According to DFT (r2SCAN), a neutral Zr vacancy in Li2CaZrAs4 (P4mm) (32-atom cell) has a density of states within about 0.4 eV of the Fermi level of 0.410 states/eV per atom.
At the hybrid DFT (HSE06) level, Ca2Cu7Al3 (P2/m) shows a density of states within about 0.4 eV of the Fermi level of 0.355 states/eV per atom.